reactant-side complex in the vapor-phase reaction between SiCl3(CH2CH2CH3) and Si(OH)2(OSiH3)2 (product Si(OH)(OSiH3)2(OSiCl2(CH2CH2CH3)), byproduct HCl), singlet; second reactant: a molecular model of a geminal silanol; surface modeled: silica by ωB97X-D3(BJ) -> Si-Cl distance (bond that the reaction breaks) 2.05 Å, Si-Cl Mayer bond order (bond that the reaction breaks) 1.14, H-O distance (bond that the reaction breaks) 0.96 Å, H-O Mayer bond order (bond that the reaction breaks) 0.92, Si-O distance (bond that the reaction forms) 4.32 Å, Si-O Mayer bond order (bond that the reaction forms) 0.00
wurtzite-type Al0.83Sc0.17N with charge-balanced vacancy concentrations of 4.17% on the cation sublattice and 4.17% on the N sublattice, stress-free, one quasi-random Al38Sc8N46 cell, uniform polarization reversal through the layered hexagonal structure by DFT (LDA) -> spontaneous polarization (half the charge switched along c) 102.7 μC/cm²
hydrogen-terminated Si(110) surface, reaction GeH4(g) + H* → GeH3* + H2(g) (exchange with a surface group; the molecule's Ge atom gives one of its own H atoms to the leaving group, and takes the surface's) at a surface Si atom, 1.25 nm² cell by RPBE//r2SCAN+rVV10 (remark: not checked against measurements) -> adsorption energy before reaction (negative if bound) 0.09 eV, reaction energy (from the separated reactants to the separated products) 0.09 eV, reaction energy (from the separated reactants to the adsorbed products, before desorption) 0.11 eV, desorption energy of the gaseous product -0.01 eV
amorphous indium gallium zinc oxide with an atomic ratio of In:Ga:Zn = 2:1:1, In atom (bonded to 5 O; to 6 O without the defect; 2.60 Å from the defect) at interstitial H (charge -1; as H on metal; nearest metals Zn at 1.7 Å, In at 1.9 Å, In at 2.6 Å, Zn at 2.7 Å and In at 3.0 Å) by DFT (r2SCAN) (remark: not checked against measurements; a learned potential made the glass; usually not the lowest form at this charge; without the cell's charged background, about 0.2 eV higher per unit of positive charge; with the core hole its sign may differ) -> initial-state In 1s binding-energy shift (relative to its element's mean in the defect-free film) 0.00 eV, initial-state In 1s binding-energy shift (relative to the same atom without the defect) 0.18 eV
SiF2I2 on tetragonal MoSi2(112) with Si termination by detailed balance with unit sticking on optB88-vdW//rev-vdW-DF2 (remark: the same calculation in rev-vdW-DF2 missed its lab check on binding energies) -> log10 of the desorption rate constant in s⁻¹ (200 °C) 10.7, log10 of the desorption rate constant in s⁻¹ (300 °C) 11.7, log10 of the desorption rate constant in s⁻¹ (400 °C) 12.4
coherent epitaxial film of Al0.25Ga0.75N on the (0001) surface of GaN, Ga atom (bonded to 4 N at 1.95 to 1.96 Å; 1.6 Å into the Al0.25Ga0.75N from the interface at the Ga face (0001) of GaN) in a stack by HSE06 ΔSCF (remark: atoms' shifts narrowly missed their lab check; one small model of the interface; the alloy is an ordered stand-in; includes this model's interface dipole) -> core-level Ga 2p binding-energy shift (relative to the mean line inside the GaN) 0.12 eV
the reaction hfac* + HCOOH* → Hhfac* + HCOO* on Rh(111), Hhfac: hexafluoroacetylacetone (enol), hfac: hexafluoroacetylacetonate by harmonic transition-state theory on optB88-vdW//rev-vdW-DF2 (remark: the same calculation in rev-vdW-DF2 missed its lab check on barriers) -> log10 of the backward rate constant in s⁻¹ (300 °C, per site at unit coverages) 9.5
one Sn atom on unsupported monolayer h-BN with a hole formed by removing one N and its three neighbours, its 6 rim atoms replaced with O by r2SCAN+rVV10 (remark: not checked against measurements; assumes that the spin changes freely) -> barrier to pass through the sheet from where it lands 1.26 eV